{"compound": "Cu5InAl4", "space_group": "P4/mmm", "method": "PBEsol", "remark": "doubtful: the cell is unstable against strain in DFT", "elastic constant C11 [GPa]": 126.0, "elastic constant C12 [GPa]": 116.5, "elastic constant C13 [GPa]": 102.5, "elastic constant C33 [GPa]": 120.2, "elastic constant C44 [GPa]": -83.29}
{"compound": "ZnRu2B2", "space_group": "P4/mbm", "method": "PBEsol", "remark": "doubtful: the cell is unstable against strain in DFT", "elastic constant C11 [GPa]": 300.4, "elastic constant C12 [GPa]": 341.6, "elastic constant C13 [GPa]": 190.0, "elastic constant C33 [GPa]": 520.4, "elastic constant C44 [GPa]": 134.5}